DFT results

Calculations on α-LiSiNO (ε = -3.6% along [010], all other strain components zero) with PBE+D3 yield a hole mass (harmonic mean over directions) of 2.260 m_e. Calculations on Ag2PbHfS4 (C2/m) with DFT (PBEsol) yield a hole mass (harmonic mean over directions) of 0.225 m_e. With PW91, we obtain for Mg2CdZnS4 (P3m1) a hole mass (harmonic mean over directions) of 0.593 m_e. With PBE+D3(BJ), we obtain for rhombohedral lithium silver chloride LiAgCl2 (R-3m) a hole mass (harmonic mean over directions) of 0.992 m_e, a shear modulus (Hill average) of 13.67 GPa, a Young's modulus (Hill average) of 36.93 GPa, an elastic constant C11 of 56.89 GPa and an elastic constant C12 of 26.93 GPa. Calculations on a sheet of Cu2WS2Se2 (-1.6% biaxial strain in its plane) with DFT (PBE) yield a hole mass (harmonic mean over directions) of 0.502 m_e. With DFT (PBE), we obtain for hexagonal yttrium indium gallium oxide Y2InGaO6 (P-6m2) (+1.2% [11-20]/[0001] shear strain) a hole mass (harmonic mean over directions) of 1.224 m_e, an energy relative to the unstrained cell of 0.470 meV/atom and a shear stress of 0.922 GPa. Calculations on CsGaF4 (I-4m2) with DFT (PBE) yield a hole mass (harmonic mean over directions) of 5.781 m_e. With DFT (PBEsol), we obtain for monoclinic zinc indium gallium telluride ZnInGaTe4 (C2) (-1.5% (001) biaxial strain) a hole mass (harmonic mean over directions) of 0.169 m_e, an energy relative to the unstrained cell of 3.475 meV/atom and a mean in-plane stress, positive in tension of -1.174 GPa.